DFT results

tetragonal KAuTe2(100) in P4/mbm, tetragonal (thickness t = 8.0 Å) was studied in revTPSS, where its ionization potential (IP) equals 5.4 eV.

Within DD-RSH-CAM, Ge_N in orthorhombic AgCNS in Pnnm, orthorhombic (substitution level 1/8) is found to have a calculated highest occupied to lowest unoccupied eigenvalue gap of 2.326 eV, a total spin moment per cell of 1 Bohr magnetons and a highest spin magnetic moment among all atomic sites of 0.214 Bohr magnetons.

Within vdW-DF3-opt2, a (110) thin film of RhPt2Al3 (thickness ≈ 8 Å) is found to have an average DOS within approximately ±0.2 eV of the Fermi level of 0.361 states/eV per atom.

Within r²SCAN, Ga_Au in tetragonal Au2Cu in I4/mmm, tetragonal (substitution level 1/18) is found to have an average DOS within approximately ±0.4 eV of the Fermi level of 0.290 states/eV per atom.

Within GGA-PBEsol, tetragonal LaRhBN in P4/nmm, tetragonal is found to have a cell parameter a of 3.836 Å and a c-axis length of 7.457 Å.

Within GGA-PBEsol, rhombohedral CdZn3S4(11-20) in R3m, rhombohedral (thickness t = 3.9 Å) is found to have an ionization potential (IP) of 6.1 eV.

Within r²SCAN, monoclinic NbTi3O8 in C2/m, monoclinic (remark: doubtful: the average over energy may be far from the value at the Fermi level itself, and can even change the other way) is found to have an average DOS within approximately ±0.4 eV of the Fermi level of 0.488 states/eV per atom.

monoclinic Ca5ZnO6(010) in C2/m, monoclinic (thickness t = 10.0 Å) was studied in r²SCAN+D3(BJ), where its ionization potential (IP) equals 3.5 eV.

orthorhombic Cd3HgS3Te in Pmm2, orthorhombic was studied in HSE, where its calculated widest gap in the density of states around EF equals 0.954 eV and its calculated highest occupied to lowest unoccupied eigenvalue gap equals 0.954 eV.

Neutral V_Ni (site 3 of 3) in orthorhombic CrRh2Ni5 in Pbam, orthorhombic (32 atoms/cell) was studied in BEEF-vdW, where its average DOS within approximately ±0.4 eV of the Fermi level equals 1.466 states/eV per atom, its spin polarisation near the Fermi level equals -31.94 % and its highest spin magnetic moment among all atomic sites equals 1.758 Bohr magnetons.

Within GGA-PBEsol, P_S (site 5 of 6) in trigonal Cd3HgZn2S6 in P3m1, trigonal (substitution level 1/18) is found to have an energy of substitution of 2.0 eV.

Within HSE, Si_Zn in orthorhombic zinc metagermanate (ZnGeO3) in Pnma, orthorhombic (substitution level 1/8) is found to have a calculated widest gap in the density of states around EF of 2.618 eV and a calculated highest occupied to lowest unoccupied eigenvalue gap of 0.000 eV.

Within WC, tetragonal TaRhNiCu in I-4m2, tetragonal is found to have an average DOS within approximately ±0.2 eV of the Fermi level of 0.454 states/eV per atom and a mean magnitude of the group velocity on the Fermi surface of 4.658 10⁵ m/s.

BaCo6As4 in I4/mmm was studied in GGA-PBEsol (remark: without LO-TO splitting), where its highest phonon wavenumber at q = 0 (without LO–TO splitting) equals 323 cm-1.

Ag_Cu (site 2 of 2) in rhombohedral Cu2SnCl6 in R3, rhombohedral (substitution level 1/8) was studied in HSE06+D3(BJ), where its calculated highest occupied to lowest unoccupied eigenvalue gap equals 2.260 eV.

Within HSE, Nb_Ti (site 3 of 7) in tetragonal Ti7Cu3Al4 in P4mm, tetragonal (dopant: Nb, 14.3%) is found to have an average DOS within approximately ±0.4 eV of the Fermi level of 0.628 states/eV per atom.

Within GGA-PBEsol, Mo3MnGa2C2 in P3m1 is found to have a wavenumber of the lowest-lying optical phonon at the Brillouin zone centre (negative if imaginary) of 83.29 cm-1.

Within GGA-PBEsol, orthorhombic Ca2In3(100) in Fdd2, orthorhombic (thickness t = 8.1 Å) is found to have a calculated energy band gap of 0.0 eV.

Within r²SCAN, Y3AuZn2 in P4/mmm is found to have a cell parameter a of 3.574 Å, a c-axis length of 10.67 Å, a density of 7.239 g/cm3, an average nearest-neighbor distance of 3.076 Å and a shortest interatomic contact of 3.059 Å.

Within HSE, the (010) surface of Hf2TaNbO8 in Cmm2 (10.2 Å film) is found to have a calculated energy band gap of 0.0 eV.

Within r²SCAN, tetragonal Ca4MgZn3 in I4/mmm, tetragonal is found to have an average DOS within approximately ±0.4 eV of the Fermi level of 0.700 states/eV per atom.

Within revTPSS, tetragonal SrCa2Zn2 in P4/mbm, tetragonal is found to have a ΔEf of -0.1 eV/atom.

monoclinic Pd2NiAu3Sn6(110) in C2/m, monoclinic (thickness t = 12.1 Å) was studied in MACE-MPA-0 (machine-learned potential), where its surface energy equals 0.7 J m-2.

trigonal PtAgBi2(11-20) in P-3m1, trigonal (thickness t = 8.9 Å) was studied in v2-sregTM, where its work function φ equals 4.3 eV.